First-principles data

We ran BEEF-vdW on Ga-site Zn in GaAu$_{3}$Mg$_{4}$ in P4/mmm, no. 123 (1 out of 4) (remark: doubtful) and found that its D(E) averaged from about 0.4 eV below to about 0.4 eV above E$_{F}$ is 0.264 states/eV per atom.
When Au$_{4}$Ir$_{12}$TaY$_{15}$ in I4mm, no. 107 is calculated with r²SCAN+SOC, the D(E) averaged from about 0.4 eV below to about 0.4 eV above E$_{F}$ is 0.519 states/eV per atom.
When ScZrPd4Ga2 in P-6m2 is calculated with DFT (PBEsol), the D(E) averaged from about 0.4 eV below to about 0.4 eV above E$_{F}$ is 0.560 states/eV per atom.
When Sb-site Ge in Sc$_{2}$SbO$_{2}$ in I4/mmm, no. 139 (1 out of 5) is calculated with HSE06 hybrid DFT, the D(E) averaged from about 0.4 eV below to about 0.4 eV above E$_{F}$ is 0.138 states/eV per atom.
When Ta-site Hf in Al$_{5}$Zn$_{2}$Ta in C2/m, no. 12 (1 out of 4) is calculated with r2SCAN meta-GGA, the D(E) averaged from about 0.4 eV below to about 0.4 eV above E$_{F}$ is 0.339 states/eV per atom.
We ran BEEF-vdW on a neutral Cu-on-Pt antisite in Cu$_{8}$AgNiPt$_{2}$ in P2/m, no. 10 (supercell of 24 atoms) and found that its D(E) averaged from about 0.4 eV below to about 0.4 eV above E$_{F}$ is 0.458 states/eV per atom.
When vanadium-site Mo in Sn$_{2}$VTa$_{5}$ in P$\bar{4}$m2, no. 115 (1 out of 4) is calculated with DFT (PBEsol), the D(E) averaged from about 0.4 eV below to about 0.4 eV above E$_{F}$ is 1.030 states/eV per atom.
When Cu$_{6}$Ag in R$\bar{3}$, no. 148 is calculated with DFT (PBEsol), the D(E) averaged from about 0.4 eV below to about 0.4 eV above E$_{F}$ is 0.300 states/eV per atom.